Computed values

Crystal	Case	Theory	Remark	Net s spin on the atom (in its PAW sphere) [electrons]	Net p spin on the atom (in its PAW sphere) [electrons]
amorphous InGaZnO₄ quenched at 3 K/ps	O atom (neighbours Ga at 1.87 Å (which has 4 O), Zn at 1.93 Å (4 O), Zn at 2.06 Å (4 O), Zn at 2.20 Å (4 O); 2.64 Å from the defect) at an O vacancy (charge +1; the missing O was bonded to 1 In, 1 Ga and 2 Zn; nearest metals Zn at 1.9 Å, Ga at 2.0 Å, In at 2.5 Å, Zn at 2.9 Å and Ga at 3.7 Å)	HSE06 on r2SCAN geometries	a learned potential made the glass; this form is never the stable one in HSE06	0.007	0.052